| formula | symmetry | method | result | lab value |
|---|---|---|---|---|
| UGa3 | Pm-3m | r²SCAN | density of states N(E) averaged over approximately EF ± 0.4 eV 0.466 states/eV per atom; largest atomic spin magnetic moment 2.222 Bohr magnetons | ordered moment = 0.72 μB (Cu3Au type, for U, 4.2 K, neutron diffraction) |
| Zn3Cd5Se4Te4 | Cm | r²SCAN | mean bond length between the Cd site and its 4 nearest neighbours 2.748 Å | - |